Computed values

unsupported (11-20) slab of corundum-type α-Ga2O3 (space group R-3c) containing 3 cation layers, indices in the a, b, c = 5.0, 5.0, 13.4 Å setting, adsorbate-free
functional: r2SCAN+rVV10
remark: not checked against measurements; it may have no barrier to the lower form; only metastable
diagonal component of the surface stress tensor along the 5.33 Å cell edge (tension positive): 0.76 N/m
transverse surface stress (90° to the 5.33 Å cell axis, tensile > 0): 2.95 N/m
surface shear stress magnitude along the 5.33 Å cell vector: 1.58 N/m